According to r2SCAN, an O atom (neighbours Ga at 1.89 Å (which has 4 O), Ga at 1.91 Å (3 O), In at 2.12 Å (5 O); 3.04 Å from the defect) at an O vacancy (charge +1; the missing O was bonded to 1 Ga and 2 Zn; nearest metals Ga at 1.6 Å, Zn at 1.9 Å, Ga at 3.0 Å, Zn at 3.2 Å and Ga at 3.7 Å) in low-density amorphous InGaZnO4 (5.53 g/cm³) (remark: not checked against measurements; a learned potential made the glass; this form is never the stable one in HSE06) has a ¹⁷O Fermi contact term of -40.7 MHz, a ¹⁷O HFC tensor principal value of least magnitude of -30.7 MHz, an intermediate-magnitude principal value of the ¹⁷O hyperfine tensor of -31.1 MHz and a principal ¹⁷O HFCC (largest in magnitude) of -60.4 MHz.